Relaxed structures from a DFT study of Co(acac)2 adsorbed on Si-terminated CoSi2(111) precovered with 4.7 I per nm²

They can include metastable forms and reference structures, such as a clean host or a free molecule. Learned potentials proposed many of the starting structures, and made any amorphous part.

A slab (C10Co49H14I7O4Si96, net moment 0.9 μB), relaxed in rev-vdW-DF2 with the first 72 atoms held:
180
Lattice="13.1029 0 0 -6.5515 11.3475 0 0 0 30" pbc="T T F"
Si 4.368 0 6
Si 10.919 0 6
Si 1.092 1.891 6
Si 7.643 1.891 6
Si -2.184 3.783 6
Si 4.368 3.783 6
Si 1.092 5.674 6
Si 7.643 5.674 6
Si -2.184 7.565 6
Si 4.368 7.565 6
Si -5.46 9.456 6
Si 1.092 9.456 6
Co 2.184 0 6.772
Co 8.735 0 6.772
Co -1.092 1.891 6.772
Co 5.46 1.891 6.772
Co 2.184 3.783 6.772
Co 8.735 3.783 6.772
Co -1.092 5.674 6.772
Co 5.459 5.674 6.772
Co -4.368 7.565 6.772
Co 2.184 7.565 6.772
Co -1.092 9.456 6.772
Co 5.459 9.456 6.772
Si 0 0 7.544
Si 6.551 0 7.544
Si 3.276 1.891 7.544
Si 9.827 1.891 7.544
Si 0 3.783 7.544
Si 6.551 3.783 7.544
Si -3.276 5.674 7.544
Si 3.276 5.674 7.544
Si 0 7.565 7.544
Si 6.551 7.565 7.544
Si -3.276 9.456 7.544
Si 3.276 9.456 7.544
Si 2.184 0 9.088
Si 8.735 0 9.088
Si -1.092 1.891 9.088
Si 5.46 1.891 9.088
Si 2.184 3.783 9.088
Si 8.735 3.783 9.088
Si -1.092 5.674 9.088
Si 5.459 5.674 9.088
Si -4.368 7.565 9.088
Si 2.184 7.565 9.088
Si -1.092 9.456 9.088
Si 5.459 9.456 9.088
Co 0 0 9.861
Co 6.551 0 9.861
Co 3.276 1.891 9.861
Co 9.827 1.891 9.861
Co 0 3.783 9.861
Co 6.551 3.783 9.861
Co -3.276 5.674 9.861
Co 3.276 5.674 9.861
Co 0 7.565 9.861
Co 6.551 7.565 9.861
Co -3.276 9.456 9.861
Co 3.276 9.456 9.861
Si 4.368 0 10.633
Si 10.919 0 10.633
Si 1.092 1.891 10.633
Si 7.643 1.891 10.633
Si -2.184 3.783 10.633
Si 4.368 3.783 10.633
Si 1.092 5.674 10.633
Si 7.643 5.674 10.633
Si -2.184 7.565 10.633
Si 4.368 7.565 10.633
Si -5.46 9.456 10.633
Si 1.092 9.456 10.633
Si 0.021 0.005 12.172
Si 3.271 1.909 12.171
Si 9.852 1.891 12.169
Si -0.012 3.791 12.176
Si 6.534 3.8 12.171
Si 3.263 5.7 12.18
Si 9.815 5.657 12.175
Si -0.008 7.55 12.177
Si 6.544 7.548 12.175
Si -3.284 9.441 12.174
Si 3.295 9.453 12.17
Si 0.016 11.343 12.163
Co 4.373 0 12.888
Co 7.655 1.913 12.908
Co 1.105 9.434 12.931
Co 1.09 1.911 12.96
Co 4.344 3.81 12.954
Co 10.912 3.781 12.999
Co 1.08 5.673 12.987
Co 7.634 5.662 12.992
Co -2.196 7.551 12.954
Co 4.374 7.578 12.992
Co 7.631 9.442 12.95
Co 4.406 11.345 12.959
Si 8.744 0.002 13.603
Si 5.46 1.898 13.639
Si 2.199 -0.001 13.663
Si -1.078 1.892 13.741
Si 2.175 3.791 13.743
Si 8.729 3.776 13.746
Si -1.107 5.683 13.734
Si 5.441 5.68 13.743
Si 2.184 7.569 13.737
Si 8.728 7.556 13.714
Si -1.088 9.452 13.669
Si 5.466 9.457 13.751
Si 1.14 1.861 15.236
Si 7.64 1.871 15.181
Si 4.356 3.729 15.231
Si -2.218 7.603 15.236
Si -5.443 9.448 15.221
Si 1.09 9.451 15.223
Si -2.149 11.33 15.154
Si 4.395 11.326 15.241
Si 10.905 3.744 15.275
Si 7.627 5.619 15.268
Si 1.069 5.683 15.271
Si 4.327 7.622 15.289
Co 8.726 0.006 15.857
Co 5.482 1.848 15.93
Co -1.113 9.469 15.985
Co -4.338 11.322 15.964
Co -1.085 1.896 16.107
Co 2.182 3.767 16.131
Co -1.124 5.724 16.085
Co 5.432 5.678 16.098
Co 8.7 7.586 16.059
Co 5.425 9.499 16.149
Co 8.706 3.775 16.154
Co 2.179 7.546 16.159
Si -0.008 3.796 16.547
Si 3.252 5.683 16.501
Si 9.8 5.678 16.544
Si 6.533 7.572 16.509
Si 9.786 1.796 16.563
Si 6.486 3.676 16.608
Si -0.031 7.638 16.619
Si -6.45 11.341 16.594
Si 3.376 1.76 16.653
Si -3.23 9.534 16.666
Si 0.021 11.326 16.703
Si 3.174 9.573 16.756
C 1.793 7.927 18.191
O 0.321 8.133 18.231
Co -0.662 9.817 18.501
C 2.602 9.152 18.6
I 12.281 1.256 18.704
I 8.817 2.954 18.735
I 2.476 3.099 18.712
I -0.902 5.005 18.667
I 5.72 5.142 18.729
I -3.88 7.117 18.664
I 6.09 8.937 18.703
H 1.638 5.877 18.952
H 3.539 8.772 19.028
O 5.064 0.075 19.066
C 2.095 6.835 19.209
H 3.183 6.689 19.292
C 2.07 10.152 19.523
O 0.887 10.548 19.536
H 5.078 2.406 19.842
O -1.282 8.81 20.065
H 1.704 7.146 20.199
H 4.011 10.838 20.182
C 4.888 0.317 20.319
C 2.991 10.715 20.569
C 5.019 1.761 20.723
H 9.157 0.322 20.946
C -1.785 9.331 21.116
H 5.961 1.864 21.288
C -1.906 10.712 21.317
H 4.199 2.088 21.38
H 3.038 9.993 21.403
H -3.159 7.858 21.832
C -2.239 8.358 22.175
H -1.478 7.578 22.316
H -2.18 11.075 22.307
H -2.449 8.856 23.13

A slab (C10Co49H14I7O4Si96), relaxed in rev-vdW-DF2 with the first 72 atoms held:
180
Lattice="13.1029 0 0 -6.5515 11.3475 0 0 0 30" pbc="T T F"
Si 4.368 0 6
Si 10.919 0 6
Si 1.092 1.891 6
Si 7.643 1.891 6
Si -2.184 3.783 6
Si 4.368 3.783 6
Si 1.092 5.674 6
Si 7.643 5.674 6
Si -2.184 7.565 6
Si 4.368 7.565 6
Si -5.46 9.456 6
Si 1.092 9.456 6
Co 2.184 0 6.772
Co 8.735 0 6.772
Co -1.092 1.891 6.772
Co 5.46 1.891 6.772
Co 2.184 3.783 6.772
Co 8.735 3.783 6.772
Co -1.092 5.674 6.772
Co 5.459 5.674 6.772
Co -4.368 7.565 6.772
Co 2.184 7.565 6.772
Co -1.092 9.456 6.772
Co 5.459 9.456 6.772
Si 0 0 7.544
Si 6.551 0 7.544
Si 3.276 1.891 7.544
Si 9.827 1.891 7.544
Si 0 3.783 7.544
Si 6.551 3.783 7.544
Si -3.276 5.674 7.544
Si 3.276 5.674 7.544
Si 0 7.565 7.544
Si 6.551 7.565 7.544
Si -3.276 9.456 7.544
Si 3.276 9.456 7.544
Si 2.184 0 9.088
Si 8.735 0 9.088
Si -1.092 1.891 9.088
Si 5.46 1.891 9.088
Si 2.184 3.783 9.088
Si 8.735 3.783 9.088
Si -1.092 5.674 9.088
Si 5.459 5.674 9.088
Si -4.368 7.565 9.088
Si 2.184 7.565 9.088
Si -1.092 9.456 9.088
Si 5.459 9.456 9.088
Co 0 0 9.861
Co 6.551 0 9.861
Co 3.276 1.891 9.861
Co 9.827 1.891 9.861
Co 0 3.783 9.861
Co 6.551 3.783 9.861
Co -3.276 5.674 9.861
Co 3.276 5.674 9.861
Co 0 7.565 9.861
Co 6.551 7.565 9.861
Co -3.276 9.456 9.861
Co 3.276 9.456 9.861
Si 4.368 0 10.633
Si 10.919 0 10.633
Si 1.092 1.891 10.633
Si 7.643 1.891 10.633
Si -2.184 3.783 10.633
Si 4.368 3.783 10.633
Si 1.092 5.674 10.633
Si 7.643 5.674 10.633
Si -2.184 7.565 10.633
Si 4.368 7.565 10.633
Si -5.46 9.456 10.633
Si 1.092 9.456 10.633
Si -0.009 0.013 12.172
Si 6.569 0.001 12.166
Si 3.264 1.911 12.175
Si 9.849 1.898 12.183
Si -0.018 3.801 12.17
Si 6.537 3.769 12.173
Si 3.263 5.694 12.178
Si 9.82 5.659 12.175
Si 6.563 7.546 12.169
Si 0.01 7.569 12.176
Si -3.269 9.435 12.168
Si 3.299 9.455 12.177
Co 4.373 -0.001 12.885
Co 7.66 1.889 12.949
Co -2.17 7.54 12.94
Co 1.114 9.466 12.939
Co 7.635 9.455 12.915
Co 1.073 1.919 12.951
Co -2.175 3.807 13.015
Co 4.345 3.808 12.961
Co 7.631 5.643 12.962
Co 1.076 5.675 12.975
Co 4.399 7.564 12.967
Co 4.373 11.34 12.996
Si 2.189 0.005 13.622
Si 5.451 1.888 13.645
Si -4.361 7.555 13.649
Si 8.733 0.001 13.735
Si 12.003 1.894 13.741
Si 2.166 3.797 13.739
Si 8.735 3.769 13.737
Si 2.194 7.582 13.694
Si -1.081 9.454 13.668
Si 5.48 9.451 13.741
Si -1.082 5.7 13.787
Si 5.457 5.66 13.751
Si 1.101 1.907 15.226
Si 7.587 1.864 15.227
Si 4.315 3.783 15.244
Si 7.604 5.658 15.238
Si 4.429 7.548 15.243
Si -2.163 7.581 15.237
Si -5.431 9.453 15.188
Si 1.07 9.465 15.242
Si -2.192 11.31 15.162
Si -2.171 3.858 15.298
Si 1.095 5.715 15.264
Si 4.371 11.28 15.277
Co 5.421 1.877 15.935
Co -4.352 7.582 15.928
Co -4.367 11.336 15.898
Co 2.219 7.572 15.992
Co -1.106 9.441 15.964
Co 8.662 0.011 16.092
Co 11.977 1.855 16.093
Co 2.148 3.756 16.109
Co 8.741 3.795 16.1
Co 5.485 9.408 16.141
Co 5.451 5.623 16.157
Co -1.008 5.765 16.246
Si 9.792 1.875 16.443
Si 3.302 1.78 16.58
Si 6.49 3.674 16.6
Si -0.017 3.793 16.605
Si 3.242 5.719 16.613
Si 9.77 5.75 16.581
Si 6.669 7.548 16.612
Si 3.27 9.399 16.624
Si -6.461 11.343 16.551
Si -3.233 9.466 16.722
Si 0.117 7.746 16.837
Si -0.169 11.345 16.786
Co -1.26 10.102 18.476
O -0.001 8.53 18.552
I -0.873 2.334 18.705
I 8.146 3.362 18.726
I 2.559 4.183 18.732
I -1.956 5.847 18.739
I 6.254 9.892 18.708
I 2.663 10.995 18.654
O 3.96 0.044 18.764
I 5.724 6.256 18.751
H 2.126 7.142 18.936
H 1.81 1.213 19.283
C 0.371 8.057 19.766
C 3.773 0.601 19.915
C 1.773 7.575 19.881
O -2.38 9.12 19.922
O -0.154 10.786 19.92
H 2.427 8.441 20.083
C 2.347 0.957 20.204
H 1.864 0.054 20.616
H 1.884 6.849 20.697
C 6.041 0.283 20.806
C -0.474 8.044 20.845
C -1.845 8.469 20.849
C 4.751 0.827 20.885
H 2.255 1.77 20.936
H 7.882 1.239 21.324
C 7.095 0.648 21.819
H 4.485 1.429 21.752
H -0.08 7.607 21.763
H -3.061 7.032 21.863
C -2.711 8.067 22.016
H -3.589 8.721 22.072
H 1.018 11.083 22.21
H 6.682 1.236 22.648
H -2.153 8.091 22.962

A slab (C10Co49H14I7O4Si96, net moment 1 μB), relaxed in rev-vdW-DF2 with the first 72 atoms held:
180
Lattice="13.1029 0 0 -6.5515 11.3475 0 0 0 30" pbc="T T F"
Si 4.368 0 6
Si 10.919 0 6
Si 1.092 1.891 6
Si 7.643 1.891 6
Si -2.184 3.783 6
Si 4.368 3.783 6
Si 1.092 5.674 6
Si 7.643 5.674 6
Si -2.184 7.565 6
Si 4.368 7.565 6
Si -5.46 9.456 6
Si 1.092 9.456 6
Co 2.184 0 6.772
Co 8.735 0 6.772
Co -1.092 1.891 6.772
Co 5.46 1.891 6.772
Co 2.184 3.783 6.772
Co 8.735 3.783 6.772
Co -1.092 5.674 6.772
Co 5.459 5.674 6.772
Co -4.368 7.565 6.772
Co 2.184 7.565 6.772
Co -1.092 9.456 6.772
Co 5.459 9.456 6.772
Si 0 0 7.544
Si 6.551 0 7.544
Si 3.276 1.891 7.544
Si 9.827 1.891 7.544
Si 0 3.783 7.544
Si 6.551 3.783 7.544
Si -3.276 5.674 7.544
Si 3.276 5.674 7.544
Si 0 7.565 7.544
Si 6.551 7.565 7.544
Si -3.276 9.456 7.544
Si 3.276 9.456 7.544
Si 2.184 0 9.088
Si 8.735 0 9.088
Si -1.092 1.891 9.088
Si 5.46 1.891 9.088
Si 2.184 3.783 9.088
Si 8.735 3.783 9.088
Si -1.092 5.674 9.088
Si 5.459 5.674 9.088
Si -4.368 7.565 9.088
Si 2.184 7.565 9.088
Si -1.092 9.456 9.088
Si 5.459 9.456 9.088
Co 0 0 9.861
Co 6.551 0 9.861
Co 3.276 1.891 9.861
Co 9.827 1.891 9.861
Co 0 3.783 9.861
Co 6.551 3.783 9.861
Co -3.276 5.674 9.861
Co 3.276 5.674 9.861
Co 0 7.565 9.861
Co 6.551 7.565 9.861
Co -3.276 9.456 9.861
Co 3.276 9.456 9.861
Si 4.368 0 10.633
Si 10.919 0 10.633
Si 1.092 1.891 10.633
Si 7.643 1.891 10.633
Si -2.184 3.783 10.633
Si 4.368 3.783 10.633
Si 1.092 5.674 10.633
Si 7.643 5.674 10.633
Si -2.184 7.565 10.633
Si 4.368 7.565 10.633
Si -5.46 9.456 10.633
Si 1.092 9.456 10.633
Si 3.282 1.903 12.18
Si 9.845 1.881 12.168
Si 0.025 3.793 12.168
Si 6.575 3.786 12.175
Si 3.302 5.685 12.17
Si 9.821 5.669 12.179
Si -0.018 7.582 12.174
Si 6.541 7.558 12.173
Si -3.297 9.454 12.172
Si 3.278 9.455 12.184
Si -0.005 11.332 12.172
Si 6.55 11.342 12.18
Co 1.089 1.896 12.944
Co 7.662 1.871 12.912
Co -2.156 3.767 12.921
Co 4.399 3.804 12.936
Co 1.115 5.7 12.911
Co -2.191 11.337 12.929
Co 10.924 0.01 12.991
Co 7.636 5.687 12.979
Co -2.214 7.572 12.952
Co 4.372 7.557 13.002
Co 7.631 9.44 12.966
Co 1.08 9.456 12.979
Si 2.178 0.004 13.694
Si -1.07 1.891 13.746
Si 5.47 1.888 13.663
Si 2.209 3.796 13.67
Si 8.754 3.776 13.664
Si -1.081 5.682 13.654
Si 2.182 7.581 13.731
Si -1.121 9.449 13.727
Si 5.448 9.46 13.727
Si 2.181 11.335 13.729
Si 5.475 5.671 13.78
Si 8.721 7.557 13.758
Si 4.353 0.013 15.212
Si 1.111 1.94 15.236
Si 7.669 1.879 15.177
Si -2.124 3.762 15.192
Si 4.426 3.761 15.228
Si 1.127 5.68 15.174
Si -2.235 7.518 15.237
Si 7.625 9.438 15.239
Si 10.91 0.071 15.278
Si 7.666 5.622 15.278
Si 4.366 7.505 15.291
Si 1.009 9.459 15.262
Co -1.062 5.644 15.946
Co 2.176 0.018 16.02
Co 5.482 1.877 15.961
Co 2.236 3.791 15.97
Co 8.776 3.759 15.953
Co 2.152 7.586 16.098
Co -1.169 9.402 16.087
Co 5.412 9.493 16.066
Co 2.121 11.329 16.103
Co -1.079 1.907 16.161
Co 5.477 5.667 16.209
Co 8.711 7.549 16.169
Si 3.24 9.467 16.454
Si 0.058 0.013 16.573
Si 6.47 0.034 16.626
Si 9.804 1.944 16.634
Si -0.067 7.488 16.559
Si 6.532 7.591 16.616
Si -3.349 9.519 16.588
Si 3.301 1.901 16.663
Si 6.641 3.659 16.672
Si 0.105 3.876 16.66
Si -3.196 5.559 16.655
Si 3.247 5.616 16.653
I 9.04 0.453 18.71
I 2.251 7.111 18.748
I 5.797 9.136 18.733
I -0.906 9.869 18.711
I -0.699 2.487 18.776
I 5.766 4.913 18.779
I -3.84 7.016 18.772
H -4.143 10.763 19.488
C -4.252 10.946 20.573
H 9.534 3.851 20.808
H -5.306 11.191 20.761
H 1.673 2.21 20.854
C 3.21 0.721 20.977
C 2.728 2.032 21.053
H -3.978 10.02 21.097
O 4.431 0.385 21.223
H 1.938 4.557 21.172
H 3.595 5.246 21.151
H 1.952 9.308 21.235
C 3.538 3.117 21.398
Co 5.836 1.516 21.572
O 4.811 3.039 21.595
C 2.946 4.483 21.601
O 7.272 2.652 21.709
C 9.473 3.477 21.844
O 0.278 11.331 21.78
C 8.504 2.329 21.893
C 1.543 11.254 22.022
C 8.95 1.013 22.089
H 10.478 3.182 22.169
C 2.07 9.855 22.186
H 10.01 0.843 22.273
H 9.107 4.305 22.467
H 3.129 9.844 22.472
H 2.889 4.697 22.68
H 1.477 9.32 22.942
